crystal, symmetry, case, method, result
monoclinic cobalt monogermanide, -, "(100)-oriented surface, 5.7 Å film", MS2, mean density of states in a window of roughly ±0.2 eV centred on EF 0.712 states/eV per atom
manganese ditelluride, "Fd-3m, No. 227", "(001)-oriented surface, 8.2 Å film", PBE, mean density of states in a window of roughly ±0.2 eV centred on EF 0.420 states/eV per atom; spin polarization near EF 60.58 %; highest spin moment of any atom 3.297 μ_B
NiPdSi, "Amm2, No. 38", "(010)-oriented surface, 22.5 Å film", r²SCAN, mean density of states in a window of roughly ±0.2 eV centred on EF 0.282 states/eV per atom
TaCo3, -, "(0001) film, about 10 Å thick, with Al for the outermost Co", PBE, mean density of states in a window of roughly ±0.2 eV centred on EF 0.703 states/eV per atom; spin polarization near EF -24.73 %; highest spin moment of any atom 0.351 μ_B
Ge2NiPd, "Pmn2_1, No. 31", "(010)-oriented surface, 11.3 Å film", LDA, mean density of states in a window of roughly ±0.2 eV centred on EF 0.453 states/eV per atom
cubic niobium monocarbide, -, "(001)-oriented surface, 11.2 Å film", PBE, mean density of states in a window of roughly ±0.2 eV centred on EF 0.371 states/eV per atom
C3Mo2W, "Cm, No. 8", "(010)-oriented surface, 4.3 Å film", PBEsol, mean density of states in a window of roughly ±0.2 eV centred on EF 0.717 states/eV per atom
CsCl-type CoFe, -, "(110)-oriented surface, 6.0 Å film", PBE, mean density of states in a window of roughly ±0.2 eV centred on EF 0.748 states/eV per atom; spin polarization near EF -58.87 %; highest spin moment of any atom 2.887 μ_B